Simulation summary

Formula	Symmetry	Case	Functional	Result
4H-SiC	P6$_3$mc	phosphorus–scandium complex (P$_{\mathrm{C}}$–Sc$_{\mathrm{Si}}$), 4H polytype, charge +1, spin 1/2, on the quasi-cubic site of C and the quasi-cubic site of Si, about Cs symmetry, nucleus: Si with 4 C at 1.84 to 1.94 Å, 1.91 Å from the atom with the most spin	HSE06 hybrid DFT	site spin magnetisation (Voronoi-cell integration) 0.004 electrons; l = 0 projected spin population in the atom's PAW sphere -0.002 electrons; atomic p spin population ρ$_p$ (PAW sphere) -0.007 electrons; integrated d spin density inside the atomic PAW sphere 0.008 electrons
monoclinic HfO2	P21/c	Ta on Hf's site next to Zr on Hf's site, charge 0, spin 1/2, about C1 symmetry, nucleus: Zr with 7 O at 2.04 to 2.28 Å, part of the defect, 3.4 Å from the atom with the most spin	DD-PBE0 on HSE06 geometries	site spin magnetisation (Voronoi-cell integration) 0.019 electrons